Within HSE06, a Tl substitutional on In (TlIn) in Ti₅In₂ [C2/m, monoclinic] (1 of 8 replaced) is found to have a substitution energy of 0.52 eV.

The (100) surface of Ti2Ni2CuAl5 [P4/mbm] (13.0 Å film) was studied in HSE12 (remark: doubtful: it includes the strain energy of another functional's geometry), where its surface energy equals 2.07 J/m2.

C substituting for Ge in GeSi5 [P2] (1 in 8) was studied in N12 (remark: doubtful: it includes the strain energy of another functional's geometry), where its substitution energy equals 1.24 eV.

Bi₄Sb₂Se₄Te₅ [P1, triclinic] was studied in r2SCAN+D3(BJ), where its computed widest gap near the Fermi level equals 0.465 eV and its computed gap between filled and empty levels equals 0.465 eV.

A vanadium substitutional on Ge in argutite (germanium oxide) (1 of 8 replaced) was studied in DD-r2SCANH, where its computed widest gap near the Fermi level equals 4.303 eV, its computed gap between filled and empty levels equals 4.303 eV, its net spin moment of the cell equals 1 μB and its largest spin moment on one atom equals 1.005 μB. When undoped GeO2 (rutile, P42/mnm) is measured, the band gap is 4.6 eV.

An Ir substitutional on Rh (Ir_{Rh}) (next to 8 Rh and 4 V) in VRh₆Ga [P4/mmm, tetragonal] (1 of 24 replaced) was studied in r²SCAN, where its substitution energy equals -0.17 eV.

Within r²SCAN, a Re substitutional on Al (ReAl) in 2H delafossite silver aluminum oxide (1 of 8 replaced) (remark: doubtful: the moment doesn't fit the electron count, so bands are partly filled on this k-mesh) is found to have a net spin moment of the cell of 2.801 μB and a largest spin moment on one atom of 1.634 μB.

Bi substituting for Mn in Mg5MnS6 [C2/m] (1 in 4) was studied in vdW-DF-cx, where its largest spin moment on one atom equals 4.292 μB.

Within r2SCAN+SOC, the (101̄0) surface of Nb₂IrAl₃ [P6₃/mmc, hexagonal] (4.5 Å thick layer) is found to have a surface energy of 2.08 J/m2.

La₂Al₂SiGeO₁₀ [C2, monoclinic] was studied in PBEsol+D3, where its energy of formation equals -3.02 eV/atom.

The (101) surface of Zr₅Ti₄Ir₄ [I4/m, tetragonal] (7.9 Å thick layer) was studied in PBEsol, where its surface energy equals 1.94 J/m2.

CoNi₅ [P6̄m2, hexagonal] was studied in PBEsol, where its bulk modulus equals 233 GPa.

Within LDA, the (0001) surface of VPd₃ [P6₃/mmc, hexagonal] (8.8 Å thick layer) is found to have a density of states within about 0.2 eV of the Fermi level of 0.905 states/eV per atom, a spin polarisation near the Fermi level of 56.08 % and a largest spin moment on one atom of 1.706 μB.

Within r2SCAN+D3(BJ)-ATM, a neutral Se monovacancy (VSe) (next to 2 Al and 1 Ga) in a sheet of GaAlSe₃ (60-atom cell, μi = μi(pure element)) (remark: doubtful: it includes the strain energy of another functional's geometry) is found to have a defect formation energy of 2.72 eV.

The (001) surface of HfTi₂Sb [Cmcm, orthorhombic] (7.8 Å thick layer) was studied in MS-PBEl (remark: doubtful: it includes the strain energy of another functional's geometry), where its surface energy equals 1.83 J/m2.

Within HSE12, the (100) surface of Ag₄Cu [P4/nmm, tetragonal] (8.6 Å thick layer) is found to have a density of states within about 0.2 eV of the Fermi level of 0.241 states/eV per atom.

Within r²SCAN, Cu₆As₂PS₇ [P1, triclinic] (two solute atoms near each other) is found to have a density of states within about 0.4 eV of the Fermi level of 0.290 states/eV per atom.

Within r²SCAN, Cd₄SeTe₃ [Amm2, orthorhombic] is found to have a lattice constant a of 4.570 Å, a lattice constant b of 9.135 Å and a lattice constant c of 12.88 Å.

Within LDA, a neutral Ga monovacancy (VGa) in ScHfPd₄Ga₂ [P6̄m2, hexagonal] (32-atom cell, μi = μi(pure element)) (remark: doubtful: it includes the strain energy of another functional's geometry) is found to have a defect formation energy of 2.68 eV.

Au₁₂AgIn₃ [Amm2, orthorhombic] was studied in r²SCAN, where its lattice constant a equals 5.768 Å, its lattice constant b equals 9.696 Å and its lattice constant c equals 10.38 Å.

Within MVS, the (001) surface of In₂VO₅ [Cmcm, orthorhombic] (5.1 Å thick layer) is found to have a density of states within about 0.2 eV of the Fermi level of 0.488 states/eV per atom, a spin polarisation near the Fermi level of 86.50 % and a largest spin moment on one atom of 0.786 μB.

Within PBEsol, a neutral Ti monovacancy (VTi) in Mg₂ScTi₃S₈ [R3̄m, rhombohedral] (28-atom cell, μi = μi(pure element)) is found to have a defect formation energy of 3.67 eV.

Within PBEsol, CsVSSe₂ [P1̄, triclinic] is found to have a net moment of 0.10 μB/atom.

Within r²SCAN, a S substitutional on Se (SSe) in Y₃Sb₂Se [P3̄m1, trigonal] (1 of 4 replaced) is found to have a lattice constant a of 4.282 Å, a lattice constant c of 10.45 Å, a mean distance from the doped site to its 6 nearest neighbours of 2.916 Å and a change in volume per atom of -0.917 %.

Within HSE06, the (101̄0) surface of dimolybdenum carbide [P3̄1m, trigonal] (13.5 Å thick layer) is found to have a density of states within about 0.2 eV of the Fermi level of 0.551 states/eV per atom.

Within r2SCAN+SOC, La₄SbTe₂S [P2/m, monoclinic] is found to have a density of states within about 0.4 eV of the Fermi level of 0.512 states/eV per atom.

Within r2SCAN+D3(BJ), an Au substitutional on Se (AuSe) in β-indium monoselenide (1 of 16 replaced) (remark: doubtful: the moment doesn't fit the electron count, so bands are partly filled on this k-mesh) is found to have a net spin moment of the cell of 0.779 μB and a largest spin moment on one atom of 0.091 μB.

The (110) surface of Zr₅TiZn₄ [P4/mmm, tetragonal] (9.2 Å thick layer) was studied in optB88-vdW, where its work function equals 4.12 eV.

Zr₂SOH₂Br₂ [Pm, monoclinic] was studied in r2SCAN+D3(BJ), where its mean electron mass equals 1.80 m_e.

A (100)-oriented film of CaRuCuSi₂ (ca. 8 Å thick, outermost calcium exchanged for strontium) was studied in PBEsol, where its density of states within about 0.2 eV of the Fermi level equals 0.607 states/eV per atom.

Within HSE06, the (110) surface of rutile VO2 [P42/mnm] (6.4 Å film) (remark: doubtful) is found to have a computed band gap of 1.91 eV. Experimentally, bulk VO2 (monoclinic M1, P21/c) has an optical gap of 0.6 eV.

Within rMS-RPBEl, the (100) surface of Cs₂SnBrI₃ [Immm, orthorhombic] (8.6 Å thick layer) is found to have a computed smallest direct gap of 1.431 eV.